| compound | system | functional | mean Born dynamical charge of Al [e] | mean Born dynamical charge of Zr [e] | mean Born dynamical charge of Hf [e] | mean Born dynamical charge of O [e] |
|---|---|---|---|---|---|---|
| monoclinic (P21/c) Hf0.25Zr0.75O2 with Al on 12.5% of the cation sites and compensating vacancies on 3.12% of the O sites | stress-free, one quasi-random Zr21Hf7Al4O62 cell | r²SCAN+rVV10 | 3.41 | 5.17 | 5.09 | -2.55 |